Simulation summary

When Ni3InSn2 (P6/mmm) is calculated with RPA@r2SCAN (remark: doubtful: it includes the strain energy of another functional's geometry), the energy of formation is -0.28 eV per atom.
When CrPt6Ga (P4/mmm) is calculated with PBEsol, the energy of formation is -0.33 eV per atom.
When Ta3BC3 (Imm2) is calculated with PBEsol, the energy of formation is -0.20 eV per atom.
We ran WC on ordered In0.4Ga0.6As0.4Sb0.6 (R3m) (remark: doubtful: it includes the strain energy of another functional's geometry) and found that its energy of formation is -0.13 eV per atom.